Compound; Functional; Remark; Result
bimolecular gas-phase O-transfer step from RhCl(PF3) + N2O to RhOCl(PF3) + N2; PW6B95-D3(BJ)//ωB97X-D3(BJ); the same calculation in ωB97M-V missed its lab check on activation energies; activation enthalpy at 298 K relative to the separated reactants on the triplet surface 69.8 kJ mol⁻¹
gas-phase addition of HCl to OsO4 to form OsO3(OH)Cl; ωB97M-V//ωB97X-D3(BJ); not checked against measurements; activation enthalpy ΔH‡ at 298 K for the singlet pathway from isolated reactants 91.4 kJ mol⁻¹